First-principles data

HSE06 run on ordered In0.5Al0.5P (P-4m2), Ge atom occupying an In lattice site (remark: a lower state may be missing; a charge may not be stable; this method missed its lab check) finished: transition level above valence band (0/-1) = 2.17 eV, transition level below conduction band (0/-1) = 0.09 eV
r2SCAN run on wurtzite AlN (P63mc), Be on Al's site next to interstitial H, in its lowest form at each charge (remark: the pair may not be bound; not checked against measurements) finished: transition level above valence band (0/-2) = 3.80 eV, pressure coefficient of the transition level's height above the valence band (0/-2) = 2 meV/GPa, pressure coefficient of the transition level's depth below the conduction band (0/-2) = 40 meV/GPa
G₀W₀@r2SCAN + r2SCAN relaxation energies run on ordered Hf0.5Zr0.5O2 (P-1), Re atom occupying a Zr lattice site, ordered phase of the alloy (remark: spin-orbit coupling matters here, and is left out; less sure for a partly filled d or f shell; a charge may not be stable; the host's gap may be too narrow; not converged with the cell's size; not checked against measurements) finished: transition level above valence band (-2/-3) = 4.85 eV
DD-r2SCAN run on 4H-SiC (P63mc), complex of a B atom occupying a Si lattice site and a vanadium atom occupying a Si lattice site, most favourable atomic arrangement for each defect charge (remark: the pair may not be bound; not checked against measurements) finished: transition level above valence band (-1/-2) = 2.57 eV, pressure coefficient of the transition level's height above the valence band (-1/-2) = 17 meV/GPa, pressure coefficient of the transition level's depth below the conduction band (-1/-2) = -14 meV/GPa